ZrSnSe4 (Imm2), at 300 K
functional: r2SCAN+rVV10
median MFP of heat-carrying phonons: 31 nm
median v_g of heat-carrying phonons: 1.9 km/s
thermal-conductivity-weighted median phonon lifetime: 14 ps

Zn2Ga2O5 (R3m, no. 160)
functional: r²SCAN
remark: signs depend on the cell's orientation
piezoelectric strain tensor component d15: 0.1 pC/N
piezoelectric strain tensor component d22: 2.3 pC/N
piezoelectric strain tensor component d31: -0.1 pC/N
piezoelectric strain tensor component d33: 0.2 pC/N